| Compound | Symmetry | System | Theory | Average displacement of first-nearest-neighbor atoms away from the defect site [Å] | Displacement d_max of the most displaced host atom [Å] |
|---|---|---|---|---|---|
| monoclinic In₂Ga₂STe₅ | Cm | neutral tellurium vacancy (next to 2 In), 30-atom cell | DFT-r2SCAN | -0.510 | 0.650 |